DFT results

DFT-HSE06 predicts that a Hf(Al)-Zr(Al) pair in wurtzite AlN (global-minimum configuration found for each charge state) (remark: not checked against measurements) has a relaxation volume of the defect with charge 0 of 17.5 Å3, a biaxial strain coefficient of the formation energy, (001) plane, tensile strain positive, charge state q = 0 of -518 meV/% and a strain derivative of the defect formation energy under uniaxial tension along [100], charge state 0 of -184 meV/%.